Computed values

Os2WAl (Fm-3m) by r²SCAN -> net moment 0.00 μB/atom
Ba1 F6 Li1 Rh1 (F-43m) by r²SCAN -> net moment 0.00 μB/atom
H4 K2 O6 Os1 (I4/mmm) by r2SCAN+rVV10 -> net moment 0.00 μB/atom
In3 Lu2 (P4/m) by r²SCAN -> net moment 0.00 μB/atom
Li1 N4 Nb2 (Pmm2) by r²SCAN -> net moment 0.14 μB/atom
Cr3 Cu1 S8 V2 (Cm) by r²SCAN -> net moment 0.00 μB/atom
Cu2 O8 Pt3 (C2/m) by r²SCAN -> net moment 0.15 μB/atom
KMnCl3 (I4/mcm) by r2SCAN+U+rVV10 -> net moment 0.00 μB/atom
Ag2 Be1 S2 (Ibam) by r2SCANh -> net moment 0.00 μB/atom
Ba3 Cs4 Mg10 P10 (Amm2) by LAK -> net moment 0.00 μB/atom
Cu3VTe4 (copper vanadium telluride) (P-43m) by GGA-PBE -> net moment 0.00 μB/atom
Ca1 Hf2 O6 Sr1 (R3) by r²SCAN -> net moment 0.00 μB/atom
Al3 B1 Si2 Y3 (P-62m) by r²SCAN -> net moment 0.00 μB/atom
B2 Cu1 Mn1 O6 (P-1) by r²SCAN -> net moment 0.20 μB/atom
Cs3 S4 Ti1 (Pmm2) by r2SCAN+rVV10 -> net moment 0.00 μB/atom
KLuOF2 (P4/mmm) by GGA-PBE -> net moment 0.00 μB/atom